4H-silicon carbide, Mn incorporated on the Si sublattice, 4H polytype, charge 0, spin 3/2, on the hexagonal site of Si, about C3v symmetry, nucleus: Mn with 4 C at 1.96 to 2.00 Å, part of the defect and with the most spin / hybrid DFT (HSE06) (remark: transition-metal guests' couplings missed their lab check; may be spin-contaminated; the orbital term is left out, and may be large) / manganese-55 hyperfine tensor eigenvalue closest to zero: -7.99 MHz / ⁵⁵Mn principal HFCC A_ii (intermediate in magnitude): -100 MHz / ⁵⁵Mn hyperfine matrix eigenvalue with the largest absolute value: -100 MHz / core-polarisation part of the ⁵⁵Mn Fermi contact term: -276 MHz
c-silicon, Mn substitutional, charge -2, spin 5/2, about Td symmetry, nucleus: Mn with 4 Si at 2.43 to 2.44 Å, part of the defect and with the most spin / hybrid DFT (HSE06) (remark: transition-metal guests' couplings missed their lab check; the orbital term is left out, and may be large) / manganese-55 hyperfine tensor eigenvalue closest to zero: -47.9 MHz / ⁵⁵Mn principal HFCC A_ii (intermediate in magnitude): -47.9 MHz / ⁵⁵Mn hyperfine matrix eigenvalue with the largest absolute value: -47.9 MHz / core-polarisation part of the ⁵⁵Mn Fermi contact term: -211 MHz